When tetragonal ThSbN (No. 139) is calculated with r2SCAN+rVV10, the atomic volume is 23.3 Å³/atom.